{"formula": "Zn₈Pd₂₄RhY₆Ba₆", "sg": "#221", "xc": "r²SCAN", "compression modulus [GPa]": 82}